hybrid DFT (HSE06) run on near-interface Si vacancy in SiO2/Si(111), 7.8 Å into the Si from interface 2, at a site bonded to 4 Si (remark: one site in one model; a nearby site is lower; a lower state of another sort isn't counted; this method missed its lab check) finished: (0/-1) charge transition level above the Si VBM = 0.80 eV, (0/-1) charge transition level below the CBM of Si = 0.32 eV, (0/-1) charge transition level above the VBM of amorphous SiO2 = 4.45 eV, trap depth below the conduction band of amorphous SiO2, 0/-1 transition = 3.02 eV, (-1/-2) charge transition level above the Si VBM = 1.00 eV, (-1/-2) charge transition level below the CBM of Si = 0.13 eV
hybrid DFT (HSE06) run on O vacancy near the interface of HfO2/SiO2 on Si(001) (model 2), 0.3 Å into the amorphous HfO2 from interface 3, the second interface of SiO2 with HfO2, at a site bonded to 3 Hf (remark: one site in one model; a metastable level; this method missed its lab check) finished: (+1/0) charge transition level above the Si VBM = 0.68 eV, (+1/0) charge transition level below the CBM of Si = 0.45 eV, (+1/0) charge transition level above the VBM of amorphous HfO2 = 3.45 eV, trap depth below the conduction band of amorphous HfO2, +1/0 transition = 2.11 eV, (+1/0) charge transition level above the VBM of amorphous SiO2 = 4.26 eV, trap depth below the conduction band of amorphous SiO2, +1/0 transition = 3.21 eV